P6_3mc CdS (10-10) with a P4_2/mnm SnO2 (110) overlayer
functional: r2SCAN+rVV10
work of separation: 1.23 J/m²
shortest distance across: 2.18 Å
interface dipole: 1.02 eV

P63/mmc Ti2AlN(0001) on F-43m ZnS(110)
functional: r2SCAN+rVV10
remark: this method failed a lab check: work of separation
work of separation: 2.91 J/m²

Fm-3m Rh(110) on P63/mmc BN(0001)
functional: r2SCAN+rVV10
remark: this method failed a lab check: work of separation
work of separation: 0.993 J/m²

P6_3mc InN (11-20) with a P-4m2 Ga2AsP (100) [zincblende (110)] overlayer
functional: r2SCAN+rVV10
work of separation: 1.42 J/m²
shortest distance across: 1.73 Å
interface dipole: 0.464 eV

Cmc2_1 Ag2GeS3 (110) with a P-3m1 MgBr2 (0001) overlayer, lattice match 2
functional: r2SCAN+rVV10
work of separation: 0.161 J/m²
shortest distance across: 3.54 Å
interface dipole: -0.0371 eV

P2_1/c Ag2SiS3 (001) with a P2_1/c TaON (11-1) overlayer
functional: r2SCAN+rVV10
work of separation: 0.506 J/m²
shortest distance across: 2.27 Å
interface dipole: -0.0807 eV

Fm-3m ZrO2 (111) with a Fm-3m HfO2 (111) overlayer
functional: r2SCAN+rVV10
work of separation: 2.68 J/m²
shortest distance across: 2.17 Å
interface dipole: 0.209 eV

Pm-3m Sr3BiN (110) with a R-3c LaAlO3 (11-20) overlayer
functional: r2SCAN+rVV10
work of separation: 0.786 J/m²
shortest distance across: 2.46 Å
interface dipole: 0.808 eV